First-principles data

DFT-LDA run on ZrO2 (polar orthorhombic Pca2₁) doped with Fe on 6.25% of the cation sublattice and charge-balanced by vacancies on 1.56% of O sites, stress-free, one quasi-random Zr30Fe2O63 cell, lowest unconstrained path found for polarization reversal in 32 formula units (remark: not checked against measurements) finished: polarization reversal barrier = 29.1 meV per formula unit
rev-vdW-DF2//r2SCAN+rVV10 run on amorphous SiO2 with 4.1 OH per nm², etch step (*O)3Si(OH) + H2O(g) + H2O(g) → (*O)2Si(OH)2 + *OH + H2O(g) (H2O breaking the Si-O back bond, with a second H2O as the proton's relay), at the Si that starts bonded to O at 1.60, O at 1.63, O at 1.64 and O at 1.64 Å, whose 1.64 Å bond breaks, 1.45 nm² cell (remark: not checked against measurements; a better way to the gas may need less; one patch of a glass that a learned potential made; one site of one small amorphous model; the surface is metastable, as it has a lower form) finished: energy required to desorb the volatile reaction product = 0.39 eV
HSE06 + a hydrogenic model with r2SCAN's band mass run on zinc-blende InAs in F-43m, Cd on In's site (remark: spin-orbit coupling matters here, and is left out; this method missed its lab check) finished: ε(1-/0) − Ev = 0.02 eV, Ec − ε(1-/0) = 0.40 eV [measured: InAs (F-43m): defect level above the valence band = 20 meV, or 0.02 eV (for Cd, acceptor)]
optB88-vdW//rev-vdW-DF2 run on conversion of surface-bound Me-amd and CH3OH into surface-bound HMe-amd and CH3O on ruthenium (10-15), HMe-amd: N,N'-dimethylacetamidine, Me-amd: N,N'-dimethylacetamidinate (remark: the same calculation in rev-vdW-DF2 missed its lab check; no saddle, as the path falls straight to the products) finished: top of the proposed energy profile, referenced to the individually adsorbed reactants = 0.37 eV